DFT results

crystal; space group; case; functional; DOS within ~0.4 eV of EF [states/eV per atom]
Lu3Pd4; R-3; neutral Pd vacancy (site 2 of 3), 28-atom cell; hybrid DFT (HSE06); 0.389
monoclinic Ag1 Au3 Cu2 Sn2; Pm; neutral point defect V_{Cu} (next to 1 Ag, 3 Au, 2 Cu and 4 Sn), 32-atom cell; DFT (r2SCAN); 0.316